Simulation summary

Calculations on cyclo[CCHCHCHCHCH](ads) → CHCHCHCCHCH(ads) on Ru(10-11) with harmonic transition-state theory on rev-vdW-DF2 (remark: this method missed its lab check on barriers) yield a log10 k_fwd (s⁻¹) at 200 °C of 2.4, a log10 k_fwd (s⁻¹) at 300 °C of 4.3, a log10 k_fwd (s⁻¹) at 400 °C of 5.7 and a lg(k_rev/s⁻¹) at 300 °C of 2.9.
With harmonic transition-state theory on optB88-vdW//rev-vdW-DF2, we obtain for the reaction MoCp2Cl2* + SiH3* → MoCp2Cl* + SiH3Cl* on Mo(110) (remark: the same calculation in rev-vdW-DF2 missed its lab check on barriers; the barrier may be far too high, as the path may not begin at the reactant's lowest pose; only an estimate, as no saddle converged) a common logarithm of the rate constant of the forward reaction in s⁻¹ per site, at 200 °C and unit coverages of -5.4, a common logarithm of the rate constant of the forward reaction in s⁻¹ per site, at 300 °C and unit coverages of -2.1, a common logarithm of the rate constant of the forward reaction in s⁻¹ per site, at 400 °C and unit coverages of 0.3 and a log10 of the backward rate constant in site⁻¹ s⁻¹ at 300 °C and unit coverages of -20.2.
With harmonic transition-state theory on r²SCAN+rVV10//rev-vdW-DF2, we obtain for the reaction CHCHCHCCCHO* + O* → CCHCHCCCHO* + OH* on the Rh(211) surface (remark: the same calculation in rev-vdW-DF2 missed its lab check on barriers; the slab's lower magnetic state isn't used) a common logarithm of the rate constant of the forward reaction in s⁻¹ per site, at 200 °C and unit coverages of 0.6, a common logarithm of the rate constant of the forward reaction in s⁻¹ per site, at 300 °C and unit coverages of 2.7, a common logarithm of the rate constant of the forward reaction in s⁻¹ per site, at 400 °C and unit coverages of 4.2 and a log10 of the backward rate constant in site⁻¹ s⁻¹ at 300 °C and unit coverages of -2.7.
Calculations on the reaction CH3C(O)CC(CH)O* + O* → CH2C(O)CC(CH)O* + OH* on the Ir(211) surface with harmonic transition-state theory on r²SCAN+rVV10//rev-vdW-DF2 (remark: the same calculation in rev-vdW-DF2 missed its lab check on barriers) yield a common logarithm of the rate constant of the forward reaction in s⁻¹ per site, at 200 °C and unit coverages of -0.5, a common logarithm of the rate constant of the forward reaction in s⁻¹ per site, at 300 °C and unit coverages of 1.8, a common logarithm of the rate constant of the forward reaction in s⁻¹ per site, at 400 °C and unit coverages of 3.4 and a log10 of the backward rate constant in site⁻¹ s⁻¹ at 300 °C and unit coverages of 0.8.